Q: What does rev-vdW-DF2 give for the reaction Ru(cyclo[CCHCHCHCHCH])(chd)* → Ru(chd)* + cyclo[CCHCHCHCHCH]* on Ru(10-11) (chd: 1,3-cyclohexadiene)?
A: The Ru-C distance in the transition state (breaking bond) is 2.44 Å, the magnitude of the transition state's imaginary frequency (rigid slab) is 30 cm-1, the net Bader charge on the adsorbate in the transition state is -0.57 e and the zero-point correction to the forward barrier is -0.03 eV.